Computed values

Task: estimate the r²SCAN-L result for KAg3S2 (R-3m).
Answer: calculated band-gap energy 0.00 eV

Q: What does HSE03 give for CrSbF6 (R-3) (on the lattice of MoSbF6)?
A: The calculated band-gap energy is 3.88 eV.

Q: What does TASK give for MnBiO4 (I4_1/amd) (spins up-up-down-down)?
A: The calculated band-gap energy is 0.00 eV.

Q: What does LDA give for BiAlO3 (R3m)?
A: The calculated band-gap energy is 2.65 eV.